## ZrMnPt2 (Pmmm, orthorhombic)
MS-B86bl results
remark: not the ground state
formation energy per atom: -0.81 eV/atom

## Pb3SnO (Pm-3m, cubic)
GGA-PBEsol results
electronic DOS in a window of about ±0.2 eV centered on the Fermi energy: 0.208 states/eV per atom

## Sc5PSe4 (I4/m)
HSE results
remark: doubtful: it includes the strain energy of another functional's geometry
formation energy per atom: -1.80 eV/atom

## Mo3S4Se2 (Cm), +1.5% biaxial strain in the (001) plane
rev-vdW-DF2 results
hole effective mass m_h* harmonically averaged over directions: 0.821 m0
E(ε) − E(0): 2.719 meV atom⁻¹
mean in-plane stress σ_∥ (positive = tensile): 1.624 GPa

## ZrAu8 (I4/mmm)
MACE-MPA-0 (machine-learned potential) results
lowest zone-center optical phonon frequency (negative if imaginary): 47.25 1/cm

## CdGaSbS (R3m, rhombohedral), +1.5% equibiaxial strain in (11-20)
GGA-PBEsol results
V/N: 27.2 Å³/atom

## C2H6Se6 (P2_1/c, monoclinic)
HSE06+D3 results
theoretical band gap: 1.38 eV

## Ba2Cu2BiAs (P-6m2, hexagonal), external pressure of 0.5 GPa
SevenNet-l3i5 (machine-learned potential) results
V/N: 28.1 Å³/atom

## AlInSi2O6 (P312)
rev-vdW-DF2 results
remark: without LO-TO splitting
top zone-centre optical mode: 754 1/cm

## HfIrFeB2 (I-4m2, tetragonal)
MACE-MPA-0 (machine-learned potential) results
formation energy per atom: -0.60 eV/atom

## CoPtPdNi5 (P4/mmm, tetragonal), -0.5% axial strain in the [110] direction
SevenNet-l3i5 (machine-learned potential) results
E(ε) − E(0): 0.164 meV atom⁻¹
σ (uniaxial, tension positive): -0.856 GPa

## ZnGeAs2 (Ama2)
PET-OMAD-S (machine-learned potential) results
relative energy E_rel (reference: I-42d ordering): 27.59 meV atom⁻¹